neodymium cobalt oxide Nd5Co2O12 (No. 12), gap: HSE06 by Meep, on r2SCAN → mask-induced best-focus difference between two pitches 15.7 nm, dense-line contrast of the mask 99.9 %
wurtzite-stannite MgCu2SiS4 by r²SCAN → LTC in the direction of easiest heat flow at 300 K from the phonon Boltzmann equation at the r2SCAN level 5.33 W/m·K, lattice thermal conductivity enhancement on isotopic purification at 300 K (r2SCAN) 0.56 %
orthorhombic PtSi (Pnma) by r²SCAN → modulus of rigidity (G) 76 GPa, E-modulus 202 GPa
GaBa2GeP (No. 11) by r2SCAN's bands fitted to HSE06's (with spin-orbit coupling) → HSE06 band gap of the underlying bands, including spin–orbit coupling 0.41 eV
CaV3O8 (C2/m) by HSE06, on the structure from r2SCAN+U, of the electrons alone, at long wavelengths → birefringence 0.206, RI 2.062
magnesium pyrosulfate (MgS2O7) (No. 2) by r²SCAN → net magnetization 0.00 Bohr magnetons per atom
Li8TaO6 (P-1) by r²SCAN → modulus of rigidity (G) 65 GPa, E-modulus 162 GPa
3R-indium monoselenide by ensemble Monte Carlo (on r2SCAN's valleys corrected by HSE06) → drop in electron drift velocity from its peak to its value at twice the peak field 34 %, peak drift velocity vp of electrons 1.37 10⁷ cm/s, electric field to reach 90% of the maximum electron drift velocity 12 kV/cm, Monte Carlo electron mobility along the field 1400 cm2/V·s, field Ep at the maximum of the electron velocity-field characteristic 16 kV/cm, mean electron energy ⟨E⟩ (F = 100 kV/cm) 0.708 eV